Task: estimate the PBEsol on rescaled r2SCAN geometries result for O trapped at a vacancy of Al in RhAl (space group Pm-3m) (remark: not checked against measurements).
Answer: base-10 logarithm of the number of vacancies per host atom needed to bind half of the oxygen atoms at 100 °C -8.9, base-10 logarithm of the number of vacancies per host atom needed to bind half of the oxygen atoms at 400 °C -5.5 and base-10 logarithm of the number of vacancies per host atom needed to bind half of the oxygen atoms at 800 °C -3.9

Q: What does hybrid DFT (HSE06) give for Cl_i in a-In-Ga-Zn-O (In:Ga:Zn = 2:2:1) (at a site where it rests at charge -1 as a chloride ion, with Cl bonded to In at 2.59 Å, In at 2.74 Å, Fermi level at the conduction band minimum, against ½Cl2) (remark: a learned potential made the glass; not checked against measurements; one site in one model)?
A: The defect formation energy E^f[X^q] for q = -1 is -1.43 eV.

Task: estimate the harmonic transition-state theory on RPBE//rev-vdW-DF2 result for H loss from adsorbed cyclo[CCCHCHCH] to give adsorbed cyclo[CCCCHCH] and adsorbed H on Sc/Si-terminated ScSi(010) (axes ordered c < a < b) (remark: the barrier may be too low, as DFT didn't follow the whole path).
Answer: log10 of the forward rate constant in s⁻¹ at 200 °C -1.4, log10 of the forward rate constant in s⁻¹ at 300 °C 1.0, log10 of the forward rate constant in s⁻¹ at 400 °C 2.7 and log10 of the reverse reaction rate per site in s⁻¹ at unit coverages and 300 °C 2.3

Task: estimate the r2SCAN+rVV10 result for one Au atom on free-standing pristine monolayer h-BN (at the transition state for passing through).
Answer: out-of-plane distance from the centre plane of the sheet 0.23 Å, net Bader charge of Au 0.14 e, atomic moment of gold by Hirshfeld analysis 0.17 Bohr magnetons, total magnetic moment 1 Bohr magnetons, shortest Au-N distance 1.98 Å and shortest Au-B distance 2.04 Å

Task: estimate the optB88-vdW//rev-vdW-DF2 result for the ALD surface step MoO2Cl2* + H* → MoO2Cl* + HCl* on Mo(110) with 10.7 nm⁻² of preadsorbed H (1.12 nm² cell) (remark: the same calculation in rev-vdW-DF2 missed its lab check on clean surfaces' barriers; the layer rearranges into a higher form than its reference, and a lower one may exist; it may split as it lands; only an estimate, as no saddle converged).
Answer: activation barrier from reactants adsorbed at infinite separation 2.13 eV

Q: What does r2SCAN-D4//ωB97X-D3(BJ) give for the gas-phase dissociation Hdmpd → CH3C(CH)CH3 + CH3CCH2 (parent molecule: 2,4-dimethyl-1,3-pentadiene) (remark: not checked against measurements)?
A: The bond dissociation energy (BDE) at 0 K is 4.34 eV.

Q: What does r2SCAN on HSE06 geometries give for the aluminum vacancy in theta-Al2O3 (charge +1, spin 1, on the Al site with 4 O at a mean 1.77 Å, about C1 symmetry, nucleus: Al with 6 O at 1.84 to 2.00 Å, 1.89 Å from the atom with the most spin, mean of 2 alike) (remark: the state is in doubt; the isotropic part lacks core polarization)?
A: The a_iso(²⁷Al) is -12.3 MHz and the ²⁷Al anisotropic hyperfine constant b (A∥ = a + 2b) is 0.51 MHz.

Q: What does r2SCAN+rVV10 give for iPrOH adsorbed on bare TiN(100) (coverage 0.86 per nm², intact)?
A: The shortest bond from adsorbate O to surface Ti is 2.28 Å, the smallest H-acceptor separation among adsorbate-donated O-H···N hydrogen bonds is 2.20 Å, the largest change in C-O bond length on adsorption is 0.018 Å and the largest change in O-H bond length on adsorption is 0.012 Å.

Task: estimate the r2SCAN+rVV10//rev-vdW-DF2 result for the reaction Al(CH3CH(CH2)CH3)2(CH3CH(CH3)O)* → Al(CH3CH(CH2)CH3)2* + CH3CH(CH3)O* on Al-terminated Al3Ti(110) (remark: this method puts whole depositions too far uphill).
Answer: reaction energy at infinite separation of the adsorbed species 0.14 eV

Task: estimate the HSE06-D3(BJ)//r2SCAN+rVV10 result for the reaction PH2* → PH* + H* (decomposition of an adsorbed fragment; the group's H moves to a surface As atom that is three or more bonds from its site, and its P atom bonds to a surface Ga atom that is two bonds from its site) at a threefold atom at the trench's edge and the dimer atom that it bears (Ga-PH2 and As-H) on otherwise clean GaAs(001)-β2(2×4) surface (2.55 nm² cell) (remark: r2SCAN+rVV10 missed its lab check on barriers).
Answer: barrier height 1.00 eV and reverse reaction barrier 0.21 eV

Task: estimate the CCSD(T)//ωB97X-D3(BJ) result for the SiCl2⁻ + O dissociation channel of electron attachment to an isolated SiOCl2 molecule (remark: not checked against measurements).
Answer: thermochemical threshold at 0 K 4.30 eV

Q: What does r2SCAN+rVV10 give for one Mo atom on free-standing monolayer 1H-MoS2 with one S vacancy in the upper face, at 4% biaxial tension (where it lands from below) (remark: this method missed its lab check)?
A: The z (mid-plane of the sheet = 0) is -1.15 Å.

Task: estimate the r2SCAN+rVV10 result for the reaction O-H* + PH2(tBu) → O-PH(tBu)* + H2 (PH2(tBu) = (tert-butyl)phosphine) on amorphous HfO2 with 6.7×10¹⁴ OH/cm² (1.19 nm² cell) (remark: not checked against measurements; one patch of a glass that a learned potential made; other bonds change too).
Answer: reaction energy between isolated reactants and isolated products 0.35 eV

Q: What does HSE06 on r2SCAN+rVV10 geometries give for O-deficient, Ba-doped monoclinic ZrO2 (P21/c), 3.12% of cation sites holding Ba and 1.56% of O sites empty for charge neutrality (clamped to the polar phase's (001) plane at -1% biaxial strain, in its own lowest orientation, one quasi-random Zr31BaO63 cell) (remark: not checked against measurements)?
A: The relative energy (polar Pca2_1 film = 0) is -35.4 meV per formula unit.

Task: estimate the DFT (r2SCAN) result for hexagonal Si3N4 (space group P63/m, no. 176) (β-Si3N4-type structure, in tension along [2-1-10], other stresses relaxed) (remark: this method missed its lab check).
Answer: tensile σ_ideal (first true-stress peak) 59.9 GPa and normalised ideal strength σid/E 0.174

Q: What does DFT (PBEsol) give for interstitial phosphorus in zinc-blende BAs (charge -1) (remark: from a small supercell, whose images affect the defect strongly)?
A: The on-site force constant of P along the softest direction is 9.3 eV/Å², the intermediate principal on-site spring constant k_mid of phosphorus is 21.5 eV/Å² and the on-site spring constant k_max of phosphorus in the direction of greatest stiffness is 28.8 eV/Å².

Task: estimate the r2SCAN on HSE06 geometries result for the tin vacancy in rutile SnO2 (charge -1, spin 1/2, about C1 symmetry) (remark: the state is in doubt).
Answer: total oxygen spin population 1.01 electrons and total tin spin population -0.01 electrons

Task: estimate the LAK result for hexagonal LiCaSn (space group P-6m2, no. 187) (r2SCAN structure).
Answer: product of bulk resistivity and electron mean free path for current along a, with constant mean free path 31.4 ×10⁻¹⁶ Ω m², c-axis ρ₀λ figure of merit in the constant-mean-free-path approximation 44.8 ×10⁻¹⁶ Ω m² and ρλ (constant λ, from direction-averaged σ) 34.9 ×10⁻¹⁶ Ω m²

Task: estimate the r2SCAN+rVV10 result for (benzene)(1,3-cyclohexadiene)ruthenium adsorbed on bare RuAl(110) (coverage 1.00 per nm², intact) (remark: this method missed its lab check; partly dissociated, with a bond stretched by over 18%; at best metastable, as a reacted form is lower in r2SCAN+rVV10).
Answer: binding energy to the surface (negative if bound) -2.84 eV

Task: estimate the HSE06//r2SCAN+rVV10 result for bixbyite-type Y2O3(111) prehydroxylated with 3.1 OH/nm² in bridge sites, after uptake of 1.0 HF/nm² (1.94 nm² cell).
Answer: valence-band maximum (VBM) of the upper half-slab on the absolute vacuum scale -5.88 eV and LUMO energy of the top half of the slab with respect to the vacuum level -1.06 eV

Q: What does rev-vdW-DF2 give for N2H4 adsorbed on Hf/N-terminated HfN(100) (remark: the program warned about an electronic state)?
A: The change in zero-point energy upon adsorption is 0.07 eV, the Bader net charge Q_ads is -0.10 e, the adsorbate-induced work function change, one adsorbate per 1.03 nm² is -0.46 eV and the largest harmonic frequency of the adsorbed species is 3319 cm⁻¹.

Task: estimate the HISS + transition-state theory with a kT/h prefactor result for an unsaturated bond on a Ga atom bonded to three N atoms, close to the interface of Si3N4 on the polar faces of GaN (0.6 Å into the GaN from interface 1, the Ga face, (0001), of GaN against Si3N4, total charge +1, reaction: Ga-H + H on an anion → bare Ga + H2) (remark: one path at one site in one model; not checked against measurements).
Answer: log10(kf/s⁻¹) with zero-point energy correction at 125 °C -3.9, log10(kf/s⁻¹) with zero-point energy correction at 400 °C 3.2, base-10 logarithm of the reverse rate constant (s⁻¹) including zero-point energy at 125 °C 7.4 and base-10 logarithm of the reverse rate constant (s⁻¹) including zero-point energy at 400 °C 9.9

Task: estimate the optB88-vdW//rev-vdW-DF2 result for the reaction SiHN(C(CH3)(NCH(CH3)2))(CH(CH3)2)* → SiN(C(CH3)(NCH(CH3)2))(CH(CH3)2)* + H* on Si-terminated CoSi2(111) (remark: not checked against measurements).
Answer: reaction energy at infinite separation of the adsorbed species -0.38 eV

Task: estimate the PBEsol + Boltzmann transport with a constant mean free path result for Ta3Al2C (space group P4132) (r2SCAN structure) (remark: the same calculation in r2SCAN missed its lab check).
Answer: Hall carrier concentration nH at 295 K (from the magnitude of the mean RH) 0.422 ×10²² cm⁻³ and μH/λ at 295 K (mean free path λ in nm) 4.11 cm² V⁻¹ s⁻¹